PBEsol gives AlCo3 (Pm-3m) a Voigt-Reuss-Hill Poisson ratio ν_VRH of 0.385.